compound	symmetry	system	method	remark	result	observed
CrSnAsO₆	P4₂nm	600 K	r2SCAN+U	-	phononic part of the thermal conductivity for heat flow along the crystallographic a axis 11 W m-1 K-1; κph ∥ b 11 W m-1 K-1; κph ∥ c 13 W m-1 K-1	-
graphite (C)	P6₃/mmc	600 K	r2SCAN+rVV10	-	phononic part of the thermal conductivity for heat flow along the crystallographic a axis 610 W m-1 K-1; κph ∥ b 610 W m-1 K-1; κph ∥ c 4.3 W m-1 K-1	-
zincospiroffite (Zn₂Te₃O₈)	-	300 K	r²SCAN	-	phonon thermal conductivity 1.8 W m-1 K-1; lattice thermal conductivity without isotope scattering 1.8 W m-1 K-1; phonon thermal conductivity for a grain size of 100 nm 1.5 W m-1 K-1; phononic thermal diffusivity 0.83 mm²/s; heat capacity at constant volume (Cv) 2.21 MJ/(m³ K); heat-capacity-weighted anharmonic phonon linewidth as a percentage of frequency 3.7	-
KTlO	C2/m	at 300 K	r2SCAN+rVV10	-	phonon thermal conductivity 2.4 W m-1 K-1; lattice thermal conductivity without isotope scattering 2.4 W m-1 K-1; phonon thermal conductivity for a grain size of 100 nm 1.7 W m-1 K-1; phononic thermal diffusivity 1.4 mm²/s; heat capacity at constant volume (Cv) 1.70 MJ/(m³ K); heat-capacity-weighted anharmonic phonon linewidth as a percentage of frequency 5.0	-
BaSr₅Te₆	C2/m	600 K	r2SCAN+rVV10	-	phonon thermal conductivity 3.2 W m-1 K-1; lattice thermal conductivity without isotope scattering 3.2 W m-1 K-1; phonon thermal conductivity for a grain size of 100 nm 2.5 W m-1 K-1; phononic thermal diffusivity 2.9 mm²/s; heat capacity at constant volume (Cv) 1.08 MJ/(m³ K); heat-capacity-weighted anharmonic phonon linewidth as a percentage of frequency 2.4	-
In3GaP4	P-43m	at 600 K	r²SCAN	-	phonon thermal conductivity 19 W m-1 K-1; lattice thermal conductivity without isotope scattering 19 W m-1 K-1; phonon thermal conductivity for a grain size of 100 nm 7.3 W m-1 K-1; phononic thermal diffusivity 11 mm²/s; heat capacity at constant volume (Cv) 1.66 MJ/(m³ K); heat-capacity-weighted anharmonic phonon linewidth as a percentage of frequency 0.79	-
MoN₂	P6̄m2	300 K	r²SCAN	-	phononic part of the thermal conductivity for heat flow along the crystallographic a axis 140 W m-1 K-1; κph ∥ b 140 W m-1 K-1; κph ∥ c 180 W m-1 K-1	-
In2TeO6	P321	at 300 K	r²SCAN	-	phonon thermal conductivity 8.3 W m-1 K-1; lattice thermal conductivity without isotope scattering 8.4 W m-1 K-1; phonon thermal conductivity for a grain size of 100 nm 4.3 W m-1 K-1; phononic thermal diffusivity 3.3 mm²/s; heat capacity at constant volume (Cv) 2.50 MJ/(m³ K); heat-capacity-weighted anharmonic phonon linewidth as a percentage of frequency 1.2	-
olivine MgMnSiO₄	-	600 K	r2SCAN+U	-	phononic part of the thermal conductivity for heat flow along the crystallographic a axis 1.9 W m-1 K-1; κph ∥ b 3.7 W m-1 K-1; κph ∥ c 4.0 W m-1 K-1	-
Li₂B₄O₇	I4₁cd	300 K	r²SCAN	-	phonon thermal conductivity 2.9 W m-1 K-1; lattice thermal conductivity without isotope scattering 2.9 W m-1 K-1; phonon thermal conductivity for a grain size of 100 nm 2.3 W m-1 K-1; phononic thermal diffusivity 1.2 mm²/s; heat capacity at constant volume (Cv) 2.45 MJ/(m³ K); heat-capacity-weighted anharmonic phonon linewidth as a percentage of frequency 3.8	-
MoCr₂Si₆	C222	300 K	r²SCAN	-	phonon thermal conductivity 19 W m-1 K-1; lattice thermal conductivity without isotope scattering 20 W m-1 K-1; phonon thermal conductivity for a grain size of 100 nm 12 W m-1 K-1; phononic thermal diffusivity 6.9 mm²/s; heat capacity at constant volume (Cv) 2.79 MJ/(m³ K); heat-capacity-weighted anharmonic phonon linewidth as a percentage of frequency 0.41	-
Ca₄Mn₂O₇	Cmce	300 K	r2SCAN+U	-	phonon thermal conductivity 3.1 W m-1 K-1; lattice thermal conductivity without isotope scattering 3.1 W m-1 K-1; phonon thermal conductivity for a grain size of 100 nm 2.4 W m-1 K-1; phononic thermal diffusivity 1.2 mm²/s; heat capacity at constant volume (Cv) 2.67 MJ/(m³ K); heat-capacity-weighted anharmonic phonon linewidth as a percentage of frequency 4.7	-
MgMnAsO6	P-31c	at 300 K	r2SCAN+U	metallic, and in good metals electrons carry most of the heat; the lattice part leaves out scattering by electrons, so may be too high	phonon thermal conductivity 8.2 W m-1 K-1; lattice thermal conductivity without isotope scattering 8.3 W m-1 K-1; phonon thermal conductivity for a grain size of 100 nm 5.9 W m-1 K-1; phononic thermal diffusivity 2.7 mm²/s; heat capacity at constant volume (Cv) 3.00 MJ/(m³ K); heat-capacity-weighted anharmonic phonon linewidth as a percentage of frequency 1.7	-
Na3Ca3InP4	P63mc	at 300 K	r²SCAN	-	phonon thermal conductivity 1.1 W m-1 K-1; lattice thermal conductivity without isotope scattering 1.1 W m-1 K-1; phonon thermal conductivity for a grain size of 100 nm 0.91 W m-1 K-1; phononic thermal diffusivity 0.69 mm²/s; heat capacity at constant volume (Cv) 1.58 MJ/(m³ K); heat-capacity-weighted anharmonic phonon linewidth as a percentage of frequency 4.8	-
MgNi4O8	R-3m	at 600 K	r2SCAN+U	-	phonon thermal conductivity 14 W m-1 K-1; lattice thermal conductivity without isotope scattering 15 W m-1 K-1; phonon thermal conductivity for a grain size of 100 nm 10 W m-1 K-1; phononic thermal diffusivity 4.0 mm²/s; heat capacity at constant volume (Cv) 3.60 MJ/(m³ K); heat-capacity-weighted anharmonic phonon linewidth as a percentage of frequency 1.5	-
Rb3KNa2Bi2	P3m1	at 300 K	r2SCAN+rVV10	-	phononic part of the thermal conductivity for heat flow along the crystallographic a axis 0.89 W m-1 K-1; κph ∥ b 0.89 W m-1 K-1; κph ∥ c 0.60 W m-1 K-1	-
LaScS₃	Pnma	600 K	r²SCAN	-	phononic part of the thermal conductivity for heat flow along the crystallographic a axis 0.90 W m-1 K-1; κph ∥ b 1.6 W m-1 K-1; κph ∥ c 1.1 W m-1 K-1	-
TaOF3	Cmcm	at 600 K	r2SCAN+rVV10	-	κph ∥ c 5.0 W m-1 K-1	-
ZrS₂	R3̄m	300 K	r2SCAN+rVV10	-	phonon thermal conductivity 11 W m-1 K-1; lattice thermal conductivity without isotope scattering 11 W m-1 K-1; phonon thermal conductivity for a grain size of 100 nm 5.9 W m-1 K-1; phononic thermal diffusivity 6.9 mm²/s; heat capacity at constant volume (Cv) 1.60 MJ/(m³ K); heat-capacity-weighted anharmonic phonon linewidth as a percentage of frequency 5.0	ZrS2 (P-3m1): thermal conductivity 2.22 W/(m K)
Ba3TlBr	P21/m	at 300 K	r2SCAN+rVV10	metallic, and in good metals electrons carry most of the heat; the lattice part leaves out scattering by electrons, so may be too high	phonon thermal conductivity 0.50 W m-1 K-1; lattice thermal conductivity without isotope scattering 0.50 W m-1 K-1; phonon thermal conductivity for a grain size of 100 nm 0.43 W m-1 K-1; phononic thermal diffusivity 0.53 mm²/s; heat capacity at constant volume (Cv) 0.94 MJ/(m³ K); heat-capacity-weighted anharmonic phonon linewidth as a percentage of frequency 4.1	-
Se2S	C2	at 300 K	r2SCAN+rVV10	-	phonon thermal conductivity 1.9 W m-1 K-1; lattice thermal conductivity without isotope scattering 1.9 W m-1 K-1; phonon thermal conductivity for a grain size of 100 nm 1.5 W m-1 K-1; phononic thermal diffusivity 1.3 mm²/s; heat capacity at constant volume (Cv) 1.49 MJ/(m³ K); heat-capacity-weighted anharmonic phonon linewidth as a percentage of frequency 2.9	-
La₄N₂Te₂Se	C2/m	600 K	r2SCAN+rVV10	-	phonon thermal conductivity 1.5 W m-1 K-1; lattice thermal conductivity without isotope scattering 1.5 W m-1 K-1; phonon thermal conductivity for a grain size of 100 nm 1.3 W m-1 K-1; phononic thermal diffusivity 0.99 mm²/s; heat capacity at constant volume (Cv) 1.48 MJ/(m³ K); heat-capacity-weighted anharmonic phonon linewidth as a percentage of frequency 3.2	-
ErSeI	Pmmn	at 300 K	r2SCAN+rVV10	-	phononic part of the thermal conductivity for heat flow along the crystallographic a axis 4.1 W m-1 K-1; κph ∥ b 3.3 W m-1 K-1; κph ∥ c 0.57 W m-1 K-1	-
Ca₃As₂P	P6̄2m	600 K	r2SCAN+rVV10	-	phonon thermal conductivity 2.4 W m-1 K-1; lattice thermal conductivity without isotope scattering 2.4 W m-1 K-1; phonon thermal conductivity for a grain size of 100 nm 1.8 W m-1 K-1; phononic thermal diffusivity 1.5 mm²/s; heat capacity at constant volume (Cv) 1.61 MJ/(m³ K); heat-capacity-weighted anharmonic phonon linewidth as a percentage of frequency 3.0	-